CaO<sub>3</sub>Ta in No. 74 by HSE -> calculated energy gap 0.0 eV
BrCl<sub>3</sub>Fr<sub>6</sub>H<sub>2</sub> in No. 8, +3% biaxial strain in the (100) plane, other dimensions held by PET-MAD-S 1.6 (machine-learned potential) -> energy relative to the unstrained structure 5.107 meV/atom, mean in-plane normal stress in the tension-positive convention 0.591 GPa
tetragonal Ag<sub>2</sub>CdI<sub>4</sub> in No. 121, +2.4% biaxial strain in the (100) plane, other dimensions held by PET-OMat-S (machine-learned potential) -> lowest zone-centre optic mode frequency (negative when imaginary) 29.01 cm⁻¹
Ge<sub>2</sub>Ir<sub>3</sub>La in No. 191 by r2SCAN+rVV10 -> formation enthalpy -0.7 eV/atom